Computed values

When a random atom in low-density a-InGaZnO4 model with ρ = 5.24 g·cm⁻³ (without defects) is calculated with r2SCAN ΔSCF (remark: not checked against measurements; a learned potential made the glass), the mean shift in O 1s core-electron binding energy (ΔCEBE) across 64 sites, measured from the oxygen average in the defect-free film is 0.03 eV, the lowest of 64 site-resolved oxygen 1s binding-energy shifts, with the oxygen mean in the defect-free film taken as zero is -0.76 eV, the O 1s core-level binding energy shift relative to the O average in the defect-free film (maximum over 64 sites) is 0.83 eV, the O 1s binding energy shift scatter (1σ, 64 sites) is 0.41 eV, the chemical shift of the O 1s binding energy with respect to its average in the defect-free film, averaged over the 6 O atoms bound to 2 Ga and 1 Zn is 0.20 eV and the average O 1s binding energy shift of the 3 O atoms coordinated by 3 Ga, with respect to the O average in the defect-free film is 0.58 eV.